DFT results

| formula | case | functional | remark | C_Q (e²qQ/h) of ⁶⁷Zn [MHz] | η (EFG) |
|---|---|---|---|---|---|
| low-density a-InGaZnO4 model with ρ = 5.24 g·cm⁻³ | Zn atom (neighbours O at 1.91, 1.96, 1.97 and 2.17 Å; nearest metal Zn at 3.02 Å; 2.62 Å from the defect) at interstitial H (charge +1; as a hydroxyl; nearest metals Zn at 2.4 Å, In at 2.6 Å, Zn at 2.6 Å, Zn at 2.8 Å and In at 2.9 Å) | LAK on r²SCAN geometries | such values missed their lab check; a learned potential made the glass | 29.4 | 0.25 |